PBEsol + Boltzmann transport with a constant mean free path gives SrPd2Sb2 (P4/nmm) (r2SCAN structure) (remark: not checked against measurements) a relative resistivity change in a transverse magnetic field (orbital effect, averaged over three axes, B times mean free path of 100 T nm) of 3.2 %, a relative resistivity change in a transverse magnetic field (orbital effect, averaged over three axes, B times mean free path of 1000 T nm) of 63 %, a three-axis-averaged longitudinal orbital magnetoresistance at Bλ = 100 T·nm of 1.2 % and a three-axis-averaged longitudinal orbital magnetoresistance at Bλ = 1000 T·nm of 14 %. RPBE gives Cl at the Mo/β-Si3N4 coincidence phase boundary, (110) plane of Mo against (0001) plane of β-Si3N4 (interfacial solute density of one atom per 1.05 nm², 15:2 surface cells in coincidence at 19.5°, Si3N4 side strained by 3.6% and 1.5%) (remark: the same calculation in r2SCAN missed its lab check; an idealized interface, with no sites tried inside the Si3N4; the fracture surfaces are metastable; includes a transfer of charge that parted faces wouldn't have) a solute-induced change in the work of separation per solute atom in the Rice-Wang model, solute on the Si3N4 side after fracture (negative = embrittling) of -2.75 eV.